Computed values

Q: What does DFT-r2SCAN give for W9N (space group Amm2)?
A: The bulk modulus is 329 GPa.

Q: What does r²SCAN+rVV10 give for UOsTe (space group F-43m)?
A: The bulk modulus is 139 GPa.

Task: estimate the DFT-r2SCAN result for Mg3NbN3F (space group Pm-3m).
Answer: bulk modulus 196 GPa

Q: What does DFT-r2SCAN give for MoGe2 (molybdenum digermanide) (space group P6222, no. 180)?
A: The bulk modulus is 177 GPa.